Computed values

formula; space group; functional; energy of mixing from Pb2STe and Pb2SSe in the Pmm2 structure [meV/atom]
Pb4S2TeSe; Fmm2; r2SCAN; 8.077